Simulation summary

Cu (space group Fm-3m, #225), (3 3 -1) face, vicinal to (110), no surface reconstruction | r2SCAN+rVV10 on rescaled PBEsol geometries (remark: not checked against measurements) | WF 4.6 eV
CH3CH(CH2)CH3* → CH3C(CH2)CH3* + H* on the Al-terminated RuAl(100) surface | optB88-vdW//rev-vdW-DF2 (remark: the same calculation in rev-vdW-DF2 missed its lab check) | activation energy from the adsorbed reactant 0.91 eV
magnesium- and tantalum-codoped wurtzite AlN, with 4.17% and 2.08% of cation sites occupied, respectively, zero pressure, one Al45Mg2TaN48 SQS | DFT (PBEsol) | longitudinal wave velocity along the c axis at constant electric displacement 10.16 km s⁻¹
breakdown of RhCl(CO)* into RhCl* and CO* on an Rh(111) surface carrying a preadsorbed Cl layer of 3.0 atoms per nm², simulation cell of 1.01 nm² in the surface plane | rev-vdW-DF2 (remark: this method missed its lab check on clean surfaces' barriers; the saddle has no imaginary mode on a rigid slab) | activation energy from the adsorbed reactant 0.72 eV | activation energy of the reverse reaction from the separately adsorbed products 0.19 eV | transition-state destabilisation relative to the clean surface, both energies referenced to the gas (positive = less stable) 0.24 eV
lone Hf ad-atom on Ni(111) | transition-state theory on RPBE (remark: the same calculation in r2SCAN+rVV10 missed its lab check on barriers; only a scale, as the barrier is under 3 kT) | k_hop per path along the easiest direction (T = 250 °C) 1.6e+11 s⁻¹ | k_hop per path along the easiest direction (T = 400 °C) 2.7e+11 s⁻¹
Ru(0001) (clean surface), reaction HfCp2Cl2 → Hf(C5H5)Cl2* + C5H5* (HfCp2Cl2 = dichlorobis(cyclopentadienyl)hafnium), lateral cell area: 1.01 nm² | rev-vdW-DF2//r2SCAN+rVV10 (remark: not checked against measurements) | E(adsorbed products) − E(separated reactants) -3.50 eV
gaseous TiI3, name: titanium triiodide | binary-encounter-Bethe (BEB) theory on Hartree-Fock orbitals with an ωB97M-V threshold (remark: not checked against measurements; its ionization threshold is unsure; Hartree-Fock's electronic state may differ from DFT's) | total electron-impact ionization cross section at 70 eV 17.9 Å² | total electron-impact ionization cross section at 100 eV 16.5 Å² | total electron-impact ionization cross section at 200 eV 12.1 Å² | total electron-impact ionization cross section at 500 eV 6.74 Å² | total electron-impact ionization cross section at 1000 eV 4.00 Å²
gaseous SnH3(NiPr2)⁺, doublet, cation of: (diisopropylamido)trihydridotin | ωB97X-D3(BJ) | zero-point vibrational energy (ZPVE) 5.905 eV